Calculations on Ga7NP3As3 in R3m with GFN1-xTB (tight binding) yield a cell volume per atom of 21.7 Å^3/atom.

Calculations on Mo4AlGeC2 in P-6m2 with PBEsol yield a cell volume per atom of 13.1 Å^3/atom.